Calculated properties

protonolysis reaction WO2ClI(g) + HI(g) → WO2I2(g) + HCl(g) / CCSD(T)//ωB97X-D3(BJ) (remark: the same calculation in ωB97M-V missed its lab check on transition metals' reaction enthalpies) / ΔHr(T = 298 K): -1.5 kJ/mol
HZO (space group Pc, #7), W atom occupying a Hf lattice site adjacent to a La atom occupying a Zr lattice site, polar orthorhombic phase, Hf and Zr in alternate (001) planes, charge -3, spin 1, about C1 symmetry, nucleus: O with 2 Zr at 2.00 to 2.10 Å and 1 W at 2.07 Å, 2.07 Å from the atom with the most spin / DFT-HSE06 (remark: the sign means little, as η is near 1) / electric quadrupole interaction constant eQV_zz/h of O-17: 1.86 MHz / asymmetry of the EFG tensor: 0.98
O dangling bond (backed by one Al and one H) with Cl in place of the O near the interface of amorphous Al2O3 on monolayer WSe2, z = 0.8 Å into amorphous Al2O3, with z = 0 at interface 2 / r2SCAN+rVV10 (remark: one site in one model; shallow levels aren't counted) / thermodynamically stable charge state over the entire 1L-WSe2 band gap: 0.00 e
substrate-free HfO2 film with a thickness of 6 cation layers, cut parallel to the (010) plane of the polar Pca21 crystal, polar axis ∥ c, double-sided HCl adsorption at 1 per 26 Å² per face / HSE06 on r2SCAN+rVV10 geometries (remark: not checked against measurements; the bare film is only metastable; sensitive to the arrangement of H) / shift in bulk-based ionization potential from the bare-slab value (averaged over both surfaces): 0.72 eV